AgMg2GaTe4 (I-42m) | r2SCAN | formation energy from the elements -0.69 eV atom⁻¹
rhombohedral manganese cobalt silicide (Mn3CoSi4) (R3) | r2SCAN | formation energy from the elements -0.33 eV atom⁻¹
monoclinic Ag2CdSiTeS3 (Cm) | HSE06 | formation energy from the elements -0.47 eV atom⁻¹
rhombohedral copper technetium iodide (Cu2TcI6) (R-3) | r2SCAN | formation energy from the elements -0.21 eV atom⁻¹
nickeline (NiAs) (P63/mmc) | r2SCAN | formation energy from the elements -0.29 eV atom⁻¹; vs experiment: formation enthalpy = -72 kJ/mol, or -0.373 eV/atom (hexagonal, 298 K)
CdCrO(PO4) (C2/c) | r²SCAN+U | formation energy from the elements -2.23 eV atom⁻¹
monoclinic barium bismuth oxide (Ba3BiO6) (P21/c) | r²SCAN+rVV10 | formation energy from the elements -2.20 eV atom⁻¹
Sn2Se3 (P-3m1) | r2SCAN | formation energy from the elements -0.41 eV atom⁻¹
orthorhombic Ca-Pd-Bi compound CaPdBi (Pnma) | r2SCAN | formation energy from the elements -0.82 eV atom⁻¹
orthorhombic barium aluminum sulfide (BaAl4S7) (Pmn21) | HSE06 | formation energy from the elements -1.47 eV atom⁻¹
Ca2SiB2O7 (P-421m) | r2SCAN | formation energy from the elements -3.08 eV atom⁻¹
orthorhombic zinc ruthenium oxide (ZnRuO4) (Cmmm) | r2SCAN | formation energy from the elements -1.09 eV atom⁻¹
monoclinic CsCOF3 (cesium trifluoromethoxide) (P21/c) | r2SCAN | formation energy from the elements -2.15 eV atom⁻¹
orthorhombic HfSbTe (Immm) | HSE06 | formation energy from the elements -0.78 eV atom⁻¹
Ta3BeB3 (Cmcm) | r2SCAN | formation energy from the elements -0.75 eV atom⁻¹
Na2CdSiO4 (I-42m) | r2SCAN | formation energy from the elements -2.19 eV atom⁻¹